DFT results

Within DFT (PBEsol), CN<sub>2</sub>Nb<sub>2</sub>W (space group P-6m2, hexagonal) is found to have a density of states within about 0.2 eV of the Fermi level of 0.282 states/eV per atom, a shear modulus (Hill average) of 210.0 GPa, a Young's modulus (Hill average) of 522.3 GPa, an elastic constant C11 of 596.4 GPa, an elastic constant C12 of 239.4 GPa and an elastic constant C13 of 161.1 GPa.